Calculated properties

SevenNet-l3i5 (machine-learned potential) run on Ta2RuCo2Ni3 (Amm2) finished: transverse speed of sound in a polycrystal = 2.266 km/s, elastic Debye temperature = 325.3 K
PET-MAD-S 1.6 (machine-learned potential) run on SrCuAs(11-20) slab (P63/mmc), 4.2 Å thick film finished: surface energy = 0.91 J/m²
GGA-PBEsol run on La3CoSn (Pm-3m) finished: lattice constant a = 5.209 Å
HISS+SOC run on Ba3Si2As4 (C2/c), (001) surface, 9.7 Å film finished: calculated band gap = 1.55 eV